Formula  Symmetry  System  Theory  Volume [Å³ per atom]
LuHO2  P21/m  -  PBEsol  10.2
Sr2ScTaO6  P4/mmm  +0.5% uniaxial strain along [001]  PBEsol  13.2
Ni3HgAlGa  Pmmm, orthorhombic  +1% equibiaxial strain in (001)  r2SCAN  13.1
Na4MgSi2Se6  C2, monoclinic  -1% [100] uniaxial strain  PET-OMat-S (machine-learned potential)  24.2
Co2NiAl5  I4mm, tetragonal  +2.4% [100] uniaxial strain  r2SCAN  12.4
Co3PdNi4  C2/m, monoclinic  +2% equibiaxial strain in (100)  EAM (force field)  11.7
W2MoCo3  Pmm2  at 6 GPa  PET-OMAD-S (machine-learned potential)  12.6
Fe6InSb  P4/mmm, tetragonal  +2.4% equibiaxial strain in (001)  r2SCAN  14.3
MoSi4C5  R3m  -  PBEsol  10.8
BaTiRuO6  P-31m, trigonal  -  SevenNet-0 (machine-learned potential)  15.5
AlSiSb  P3m1, trigonal  +3% equibiaxial strain in (11-20)  MACE-MPA-0 (machine-learned potential)  27.5
CaIn2Bi  P4/mmm, tetragonal  -  WC  27.5